First-principles data

formula; space group; theory; result
cubic double perovskite Ba2GdNbO6; -; r2SCAN meta-GGA; "electric field gradient (EFG) V_zz at barium nuclei 0.00 ×10²¹ V/m²; electric field gradient (EFG) V_zz at gadolinium nuclei 0.00 ×10²¹ V/m²; electric field gradient (EFG) V_zz at niobium nuclei 0.00 ×10²¹ V/m²; electric field gradient (EFG) V_zz at oxygen nuclei -1.41 ×10²¹ V/m²; EFG asymmetry parameter η at the O site 0.00; magnitude of the O quadrupole coupling constant 0.871 MHz"
C2CuNb4S; P-6m2, #187; r2SCAN meta-GGA; "electric field gradient (EFG) V_zz at copper nuclei -5.05 ×10²¹ V/m²; EFG asymmetry parameter η at the Cu site 0.00; magnitude of the Cu quadrupole coupling constant 26.8 MHz; max. NQR freq. (Cu) 13.4 MHz; electric field gradient (EFG) V_zz at carbon nuclei 0.24 ×10²¹ V/m²; EFG asymmetry parameter η at the C site 0.00"
TiAuGa; P63/mmc; r2SCAN meta-GGA; "electric field gradient (EFG) V_zz at titanium nuclei -4.28 ×10²¹ V/m²; EFG asymmetry parameter η at the Ti site 0.15; magnitude of the Ti quadrupole coupling constant 25.6 MHz; max. NQR freq. (Ti) 5.46 MHz; electric field gradient (EFG) V_zz at gallium nuclei 9.86 ×10²¹ V/m²; EFG asymmetry parameter η at the Ga site 0.02"
AgSb2Y; P4/nmm, #129; r2SCAN meta-GGA; "electric field gradient (EFG) V_zz at yttrium nuclei 2.26 ×10²¹ V/m²; EFG asymmetry parameter η at the Y site 0.00"
Al5HfRu; P4/mmm, #123; r2SCAN meta-GGA; "electric field gradient (EFG) V_zz at hafnium nuclei -11.7 ×10²¹ V/m²; EFG asymmetry parameter η at the Hf site 0.00; magnitude of the Hf quadrupole coupling constant 955 MHz; max. NQR freq. (Hf) 205 MHz; electric field gradient (EFG) V_zz at ruthenium nuclei 0.56 ×10²¹ V/m²; EFG asymmetry parameter η at the Ru site 0.00"
MgSn2; R-3m, #166; r2SCAN meta-GGA; "electric field gradient (EFG) V_zz at magnesium nuclei -0.67 ×10²¹ V/m²; EFG asymmetry parameter η at the Mg site 0.00; magnitude of the Mg quadrupole coupling constant 3.21 MHz; max. NQR freq. (Mg) 0.964 MHz; electric field gradient (EFG) V_zz at tin nuclei -2.42 ×10²¹ V/m²; EFG asymmetry parameter η at the Sn site 0.00"
GeLa12Ni6; Im-3, #204; r2SCAN meta-GGA; "electric field gradient (EFG) V_zz at lanthanum nuclei -5.67 ×10²¹ V/m²; EFG asymmetry parameter η at the La site 0.61; magnitude of the La quadrupole coupling constant 28.2 MHz; max. NQR freq. (La) 5.81 MHz; electric field gradient (EFG) V_zz at nickel nuclei 6.93 ×10²¹ V/m²; EFG asymmetry parameter η at the Ni site 0.45"
Co2CuSc5; I4/mcm, #140; r2SCAN meta-GGA; "electric field gradient (EFG) V_zz at cobalt nuclei -3.33 ×10²¹ V/m²; EFG asymmetry parameter η at the Co site 0.50; magnitude of the Co quadrupole coupling constant 33.8 MHz; max. NQR freq. (Co) 7.06 MHz; electric field gradient (EFG) V_zz at copper nuclei 2.00 ×10²¹ V/m²; EFG asymmetry parameter η at the Cu site 0.00"
BiGaS6V2; P2_1/m, #11; r²SCAN+rVV10; "electric field gradient (EFG) V_zz at bismuth nuclei -26.3 ×10²¹ V/m²; EFG asymmetry parameter η at the Bi site 0.97; magnitude of the Bi quadrupole coupling constant 269 MHz; max. NQR freq. (Bi) 41.2 MHz; electric field gradient (EFG) V_zz at gallium nuclei 3.71 ×10²¹ V/m²; EFG asymmetry parameter η at the Ga site 0.98"
HfZn11Al; C2/m; r2SCAN meta-GGA; "electric field gradient (EFG) V_zz at hafnium nuclei -2.05 ×10²¹ V/m²; EFG asymmetry parameter η at the Hf site 0.34; magnitude of the Hf quadrupole coupling constant 167 MHz; max. NQR freq. (Hf) 35.3 MHz; electric field gradient (EFG) V_zz at aluminum nuclei -0.47 ×10²¹ V/m²; EFG asymmetry parameter η at the Al site 0.16"
Ni2InAl; P4/mmm; r2SCAN meta-GGA; "electric field gradient (EFG) V_zz at nickel nuclei -0.66 ×10²¹ V/m²; EFG asymmetry parameter η at the Ni site 0.00; magnitude of the Ni quadrupole coupling constant 2.60 MHz; max. NQR freq. (Ni) 1.30 MHz; electric field gradient (EFG) V_zz at indium nuclei -4.57 ×10²¹ V/m²; EFG asymmetry parameter η at the In site 0.00"
C26H28CoN4O12; P-1, #2; r²SCAN+rVV10; "electric field gradient (EFG) V_zz at cobalt nuclei -12.7 ×10²¹ V/m²; EFG asymmetry parameter η at the Co site 0.83; magnitude of the Co quadrupole coupling constant 129 MHz; max. NQR freq. (Co) 25.5 MHz"
InLa3Sn6; Cmmm, #65; r2SCAN meta-GGA; "electric field gradient (EFG) V_zz at indium nuclei 7.96 ×10²¹ V/m²; EFG asymmetry parameter η at the In site 0.02; magnitude of the In quadrupole coupling constant 149 MHz; max. NQR freq. (In) 24.8 MHz"
NNb3P; Cmcm, #63; r2SCAN meta-GGA; "electric field gradient (EFG) V_zz at phosphorus nuclei -2.00 ×10²¹ V/m²; EFG asymmetry parameter η at the P site 0.21; electric field gradient (EFG) V_zz at nitrogen nuclei -1.45 ×10²¹ V/m²; EFG asymmetry parameter η at the N site 0.91; magnitude of the N quadrupole coupling constant 0.715 MHz; max. NQR freq. (N) 0.698 MHz"
CrSi2Y; Cmcm, #63; r2SCAN meta-GGA; "electric field gradient (EFG) V_zz at yttrium nuclei -1.66 ×10²¹ V/m²; EFG asymmetry parameter η at the Y site 0.63; electric field gradient (EFG) V_zz at chromium nuclei 2.61 ×10²¹ V/m²; EFG asymmetry parameter η at the Cr site 0.11; magnitude of the Cr quadrupole coupling constant 9.47 MHz; max. NQR freq. (Cr) 4.74 MHz"
CuGaPt2Y; I-4m2, #119; r2SCAN meta-GGA; "electric field gradient (EFG) V_zz at gallium nuclei -1.39 ×10²¹ V/m²; EFG asymmetry parameter η at the Ga site 0.00; magnitude of the Ga quadrupole coupling constant 5.76 MHz; max. NQR freq. (Ga) 2.88 MHz"